With RPBE, we obtain for the •Ga≡N3 defect near the Al$_{2}$SiO$_{5}$/GaN(0001) interface (0.9 Å into the GaN from interface 1, the Ga face, (0001), of GaN against Al2SiO5, total charge 0, reaction: among the atoms of Ga• + H2, a step that breaks H-H and forms Ga-H) (remark: one path at one site in one model; not checked against measurements) an energy of the reaction-path starting point relative to the neutral dangling bond and H$_{2}$ at infinite separation of 1.46 eV.